According to PBE, Zn2SSe [P63mc] (+3% biaxial strain in the (0001) plane, other dimensions held) has an energy difference ΔE with respect to the unstrained lattice of 16.48 meV per atom and an average in-plane stress (tensile positive) of 3.932 GPa. At the MACE-MPA-0 (machine-learned potential) level, GaAlO3 [R32] (-1.2% biaxial strain in the (10-10) plane) shows an energy difference ΔE with respect to the unstrained lattice of 3.431 meV per atom and an average in-plane stress (tensile positive) of -5.009 GPa. At the rigid-ion Morse (force field) level, ZrO2 [Pca21] (-1.2% biaxial strain in the (100) plane) shows an energy difference ΔE with respect to the unstrained lattice of 5.509 meV per atom and an average in-plane stress (tensile positive) of -6.454 GPa. According to r2SCAN, IrSi [P213] (+1% uniaxial strain along [001]) has an energy difference ΔE with respect to the unstrained lattice of 0.980 meV per atom and an axial stress under uniaxial loading (tensile positive) of 2.372 GPa. According to MACE-MPA-0 (machine-learned potential), HfTiSi4 [F222] (+2% uniaxial strain along [001], other dimensions held) has an energy difference ΔE with respect to the unstrained lattice of 6.389 meV per atom and an axial stress under uniaxial loading (tensile positive) of 6.548 GPa. At the PET-OMAD-S (machine-learned potential) level, Tl3AsSe2S [Cm] (+1.6% uniaxial strain along [001], other dimensions held) shows an energy difference ΔE with respect to the unstrained lattice of 0.711 meV per atom and an axial stress under uniaxial loading (tensile positive) of 0.482 GPa. At the LDA level, ZrTiO4 [Cmmm] (+2.4% biaxial strain in the (001) plane) (remark: doubtful) shows an energy difference ΔE with respect to the unstrained lattice of 14.18 meV per atom. According to PET-OMat-S (machine-learned potential), Pd4GeSi3 [Pm] (+3.6% biaxial strain in the (001) plane, other dimensions held) has an energy difference ΔE with respect to the unstrained lattice of 34.58 meV per atom and an average in-plane stress (tensile positive) of 9.168 GPa. At the PET-OMAD-S (machine-learned potential) level, ScInAlN3 [I4mm] (+1% uniaxial strain along [110]) shows an energy difference ΔE with respect to the unstrained lattice of 0.909 meV per atom and an axial stress under uniaxial loading (tensile positive) of 2.534 GPa. According to PBE, BaGaGeH [P3m1] (+4.5% biaxial strain in the (11-20) plane, other dimensions held) has an energy difference ΔE with respect to the unstrained lattice of 24.48 meV per atom and an average in-plane stress (tensile positive) of 3.678 GPa. At the PET-OMat-S (machine-learned potential) level, BiFeO2S [P4mm] (+4.5% uniaxial strain along [110]) shows an energy difference ΔE with respect to the unstrained lattice of 16.84 meV per atom and an axial stress under uniaxial loading (tensile positive) of 6.607 GPa. At the PET-MAD-S 1.6 (machine-learned potential) level, B1 HfC (-0.5% biaxial strain in the (110) plane) shows an energy difference ΔE with respect to the unstrained lattice of 1.004 meV per atom and an average in-plane stress (tensile positive) of -2.564 GPa. According to PBEsol, In2Ga2PAs3 [Pm] (-2.4% biaxial strain in the (001) plane) has an energy difference ΔE with respect to the unstrained lattice of 11.91 meV per atom and an average in-plane stress (tensile positive) of -3.221 GPa. At the MACE-MPA-0 (machine-learned potential) level, AuHgPb8 [C222] (+3% biaxial strain in the (010) plane, other dimensions held) shows an energy difference ΔE with respect to the unstrained lattice of 9.280 meV per atom and an average in-plane stress (tensile positive) of 1.428 GPa. According to MEAM (force field), 3C-AlN (-0.75% uniaxial strain along [111]) has an energy difference ΔE with respect to the unstrained lattice of 0.473 meV per atom and an axial stress under uniaxial loading (tensile positive) of -1.937 GPa. At the non-SCC DFTB (tight binding) level, alpha-quartz SiO2 [P3221] (+2% biaxial strain in the (0001) plane) shows an energy difference ΔE with respect to the unstrained lattice of 2.240 meV per atom and an average in-plane stress (tensile positive) of 1.421 GPa. At the PBE+D3(BJ) level, 15R-ZnS (+0.5% uniaxial strain along [1-100]) shows an energy difference ΔE with respect to the unstrained lattice of 0.027 meV per atom and an axial stress under uniaxial loading (tensile positive) of 0.469 GPa. According to PBEsol, LuPdIn [P-62m] (-2% biaxial strain in the (0001) plane) (remark: doubtful) has an energy difference ΔE with respect to the unstrained lattice of 7.259 meV per atom. At the PET-OMat-S (machine-learned potential) level, GeSiN2O [Cm] (-1% uniaxial strain along [100]) shows an energy difference ΔE with respect to the unstrained lattice of 0.646 meV per atom and an axial stress under uniaxial loading (tensile positive) of -1.657 GPa. According to PBE, InGaP2 [P3m1] (+4.5% biaxial strain in the (0001) plane) has an energy difference ΔE with respect to the unstrained lattice of 39.04 meV per atom and an average in-plane stress (tensile positive) of 5.501 GPa. At the CHGNet 0.3.0 (machine-learned potential) level, Ge2STe [Pm] (+3% shear strain between [001] and [010]) shows an energy difference ΔE with respect to the unstrained lattice of -1.628 meV per atom and a stress in shear of 0.025 GPa. According to PBE+D3(BJ), ZrSe2 [P-3m1] (-1% uniaxial strain along [1-100]) has an energy difference ΔE with respect to the unstrained lattice of 0.939 meV per atom and an axial stress under uniaxial loading (tensile positive) of -1.082 GPa. At the PET-OMat-S+D3(BJ) (machine-learned potential) level, GeSi3C4 [P3m1] (-0.75% uniaxial strain along [0001]) shows an energy difference ΔE with respect to the unstrained lattice of 1.035 meV per atom and an axial stress under uniaxial loading (tensile positive) of -4.000 GPa. At the PET-OMAD-S (machine-learned potential) level, Ba2ZrTiO6 [P4mm] (-2% biaxial strain in the (001) plane) shows an energy difference ΔE with respect to the unstrained lattice of 11.47 meV per atom and an average in-plane stress (tensile positive) of -6.831 GPa. According to PET-OMAD-S (machine-learned potential), Nb2O5 [Cmmm] (+2% uniaxial strain along [001]) has an energy difference ΔE with respect to the unstrained lattice of 10.19 meV per atom and an axial stress under uniaxial loading (tensile positive) of 11.54 GPa. According to SevenNet-l3i5 (machine-learned potential), Ge3Sn3N8 [R-3m] (+1% biaxial strain in the (11-20) plane) has an energy difference ΔE with respect to the unstrained lattice of 2.797 meV per atom and an average in-plane stress (tensile positive) of 3.657 GPa. According to r2SCAN+rVV10, PbSbAsO6 [P-31c] (+1.2% biaxial strain in the (0001) plane) (remark: doubtful: it includes the strain energy of another functional's geometry) has an energy difference ΔE with respect to the unstrained lattice of 7.583 meV per atom. At the rigid-ion Morse (force field) level, Ba2TiSnO6 [P4/mmm] (-1% biaxial strain in the (001) plane) shows an energy difference ΔE with respect to the unstrained lattice of 2.210 meV per atom and an average in-plane stress (tensile positive) of -2.678 GPa. At the rVV10 level, WMo3Se2Te6 [P3m1] (+2.4% biaxial strain in the (0001) plane) shows an energy difference ΔE with respect to the unstrained lattice of 13.14 meV per atom and an average in-plane stress (tensile positive) of 3.313 GPa. According to PBE+D3(BJ), NbMo3Se8 [Pmm2] (-1.5% biaxial strain in the (001) plane) has an energy difference ΔE with respect to the unstrained lattice of 4.105 meV per atom and an average in-plane stress (tensile positive) of -2.115 GPa. At the MACE-MPA-0 (machine-learned potential) level, Sc2InAlO6 [R3] (-2% biaxial strain in the (0001) plane) shows an energy difference ΔE with respect to the unstrained lattice of 10.78 meV per atom and an average in-plane stress (tensile positive) of -7.728 GPa. According to EAM (force field), FePtNi6 [P4/mmm] (+3.6% shear strain between [110] and [001]) has an energy difference ΔE with respect to the unstrained lattice of 5.252 meV per atom and a stress in shear of 4.163 GPa.